DFT results

At the PBEsol on HSE06 geometries level, Sn on Hf's site next to Sn on Hf's site in monoclinic HfO2 [P21/c] (charge +1, spin 1/2, about C1 symmetry, nucleus: Sn with 7 O at 2.03 to 2.36 Å, part of the defect, 2.17 Å from the atom with the most spin) shows a net spin on the atom (in its Voronoi cell) of -0.005 electrons.